formula	space group	method	remark	result	experiment
LaPdPb	P-6m2, No. 187	PET-OMAD-S (machine-learned potential)	-	VRH shear modulus G 11.61 GPa; Hill Young's modulus EH 33.04 GPa; single-crystal elastic constant C11 113.0 GPa; single-crystal elastic constant C12 108.0 GPa; single-crystal elastic constant C13 46.44 GPa; single-crystal elastic constant C33 71.12 GPa	-
Mn2PdFe9	P4/mmm, No. 123	SevenNet-l3i5 (machine-learned potential)	-	VRH shear modulus G 60.22 GPa; Hill Young's modulus EH 160.5 GPa; single-crystal elastic constant C11 291.3 GPa; single-crystal elastic constant C12 49.94 GPa; single-crystal elastic constant C13 145.0 GPa; single-crystal elastic constant C33 177.5 GPa	-
Mo2Pt2Se5Te3	P3m1, No. 156	r2SCAN+rVV10	-	VRH shear modulus G 23.14 GPa; Hill Young's modulus EH 58.03 GPa; single-crystal elastic constant C11 129.5 GPa; single-crystal elastic constant C12 33.71 GPa; single-crystal elastic constant C13 23.22 GPa; single-crystal elastic constant C33 29.34 GPa	-
AuAlSe2	R-3m	rev-vdW-DF2	-	VRH shear modulus G 19.40 GPa; Hill Young's modulus EH 52.75 GPa; Poisson's ratio (Voigt–Reuss–Hill average) 0.359	-
V2MnRu3	P4/mmm, No. 123	PET-OMat-S (machine-learned potential)	not the ground state	VRH shear modulus G 84.21 GPa; Hill Young's modulus EH 221.0 GPa; single-crystal elastic constant C11 311.0 GPa; single-crystal elastic constant C12 179.2 GPa; single-crystal elastic constant C13 143.3 GPa; single-crystal elastic constant C33 239.8 GPa	-
GaAlBAs3	Cm	PET-OMAD-S (machine-learned potential)	-	VRH shear modulus G 48.76 GPa; Hill Young's modulus EH 122.0 GPa; Poisson's ratio (Voigt–Reuss–Hill average) 0.251; HV (empirical estimate) 7.363 GPa; longitudinal sound velocity vl (polycrystalline) 5.561 km/s; aggregate shear-wave velocity VS 3.207 km/s	-
Rh3Zn2As	P-3m1	PET-OMAD-S (machine-learned potential)	-	VRH shear modulus G 56.73 GPa; Hill Young's modulus EH 154.7 GPa; single-crystal elastic constant C11 279.7 GPa; single-crystal elastic constant C12 160.4 GPa; single-crystal elastic constant C13 129.1 GPa; single-crystal elastic constant C33 305.7 GPa	-
Fr2PdH4	I4/mmm, No. 139	r2SCAN	-	VRH shear modulus G 4.57 GPa; Hill Young's modulus EH 12.17 GPa; single-crystal elastic constant C11 14.61 GPa; single-crystal elastic constant C12 9.36 GPa; single-crystal elastic constant C13 9.37 GPa	-
Ti2Rh2CoCuAl2	P-4m2, No. 115	PET-OMat-S (machine-learned potential)	-	VRH shear modulus G 63.07 GPa; Hill Young's modulus EH 167.8 GPa; single-crystal elastic constant C11 271.4 GPa; single-crystal elastic constant C12 87.44 GPa; single-crystal elastic constant C13 140.8 GPa; single-crystal elastic constant C33 205.2 GPa	-
InGa3NAs3	P3m1, No. 156	PET-OMat-S (machine-learned potential)	-	VRH shear modulus G 12.58 GPa; Hill Young's modulus EH 35.37 GPa; single-crystal elastic constant C11 72.37 GPa; single-crystal elastic constant C12 67.20 GPa; single-crystal elastic constant C13 37.29 GPa; single-crystal elastic constant C33 136.6 GPa	-
GaAlPSb	P3m1, No. 156	LDA	-	VRH shear modulus G 36.78 GPa; Hill Young's modulus EH 93.08 GPa; single-crystal elastic constant C11 115.1 GPa; single-crystal elastic constant C12 43.23 GPa; single-crystal elastic constant C13 31.84 GPa; single-crystal elastic constant C33 153.0 GPa	-
InPbSb	P63mc, No. 186	MACE-MPA-0 (machine-learned potential)	-	VRH shear modulus G 11.05 GPa; Hill Young's modulus EH 28.65 GPa; single-crystal elastic constant C11 37.79 GPa; single-crystal elastic constant C12 20.11 GPa; single-crystal elastic constant C13 17.76 GPa; single-crystal elastic constant C33 27.75 GPa	-
K2SiBr6	I4/m, No. 87	PBEsol	-	VRH shear modulus G 4.93 GPa; Hill Young's modulus EH 13.19 GPa; single-crystal elastic constant C11 23.78 GPa; single-crystal elastic constant C12 5.01 GPa; single-crystal elastic constant C13 11.41 GPa	-
Cu2AlBS4	P1, No. 1	SevenNet-0 (machine-learned potential)	-	VRH shear modulus G 32.28 GPa; Hill Young's modulus EH 86.66 GPa; highest Γ-point phonon frequency of the simulation cell 677.7 cm⁻¹; relative energy E_rel (reference: I-4 ordering) 41.56 meV per atom; Poisson's ratio (Voigt–Reuss–Hill average) 0.342; longitudinal sound velocity vl (polycrystalline) 6.027 km/s	-
ScTi3Bi2P2	P3m1, No. 156	PET-MAD-S 1.6 (machine-learned potential)	-	VRH shear modulus G 58.95 GPa; Hill Young's modulus EH 146.7 GPa; single-crystal elastic constant C11 159.7 GPa; single-crystal elastic constant C12 54.80 GPa; single-crystal elastic constant C13 70.26 GPa; single-crystal elastic constant C33 152.6 GPa	-
Hf4Pd3Au	Pm, No. 6	MACE-MPA-0 (machine-learned potential)	-	VRH shear modulus G 33.26 GPa; Hill Young's modulus EH 92.34 GPa; Poisson's ratio (Voigt–Reuss–Hill average) 0.388; longitudinal sound velocity vl (polycrystalline) 3.677 km/s; aggregate shear-wave velocity VS 1.574 km/s; elastic Debye temperature θD 198.4 K	-
C14H8S2	P21/c, No. 14	r2SCAN+D3(BJ)	-	VRH shear modulus G 4.90 GPa; Hill Young's modulus EH 12.91 GPa; Poisson's ratio (Voigt–Reuss–Hill average) 0.318	-
LaScOSe2	P4/nmm	MACE-MPA-0 (machine-learned potential)	-	VRH shear modulus G 34.39 GPa; Hill Young's modulus EH 89.22 GPa; single-crystal elastic constant C11 132.9 GPa; single-crystal elastic constant C12 53.38 GPa; single-crystal elastic constant C13 45.54 GPa; single-crystal elastic constant C33 109.1 GPa	-
Ni3Al	I4/mmm, No. 139	CHGNet 0.3.0 (machine-learned potential)	-	VRH shear modulus G 40.63 GPa; Hill Young's modulus EH 113.3 GPa; single-crystal elastic constant C11 204.1 GPa; single-crystal elastic constant C12 162.6 GPa; single-crystal elastic constant C13 167.8 GPa; single-crystal elastic constant C33 203.2 GPa	Ni3Al (L1_2, Pm-3m): shear modulus = 77.3 GPa, Young's modulus = 200 GPa (298 K)
LuOF	R-3m, No. 166	SevenNet-0 (machine-learned potential)	-	VRH shear modulus G 68.20 GPa; Hill Young's modulus EH 176.3 GPa; single-crystal elastic constant C11 248.7 GPa; single-crystal elastic constant C12 104.8 GPa; single-crystal elastic constant C13 98.27 GPa; single-crystal elastic constant C33 187.7 GPa	-
K2SnI6	P21/c	PET-OMat-S (machine-learned potential)	-	VRH shear modulus G 1.87 GPa; Hill Young's modulus EH 5.08 GPa; total energy with respect to the Fm-3m structure -33.10 meV per atom; Poisson's ratio (Voigt–Reuss–Hill average) 0.360; longitudinal sound velocity vl (polycrystalline) 1.475 km/s; aggregate shear-wave velocity VS 0.691 km/s	-
ZrMnRh2	P4/mmm, No. 123	SevenNet-l3i5 (machine-learned potential)	-	VRH shear modulus G 50.83 GPa; Hill Young's modulus EH 138.8 GPa; Poisson's ratio (Voigt–Reuss–Hill average) 0.366; longitudinal sound velocity vl (polycrystalline) 5.104 km/s; aggregate shear-wave velocity VS 2.348 km/s; elastic Debye temperature θD 313.6 K	-
Lu2NBi	P4/nmm, No. 129	PBEsol	doubtful: the cell is unstable against strain in DFT	VRH shear modulus G 24.99 GPa; Hill Young's modulus EH 68.05 GPa; single-crystal elastic constant C11 129.9 GPa; single-crystal elastic constant C12 126.2 GPa; single-crystal elastic constant C13 26.16 GPa; single-crystal elastic constant C33 139.4 GPa	-
Li4ZrS4	I-42m, No. 121	PET-OMAD-S (machine-learned potential)	-	VRH shear modulus G 7.85 GPa; Hill Young's modulus EH 21.33 GPa; single-crystal elastic constant C11 59.07 GPa; single-crystal elastic constant C12 12.80 GPa; single-crystal elastic constant C13 18.87 GPa; single-crystal elastic constant C33 24.99 GPa	-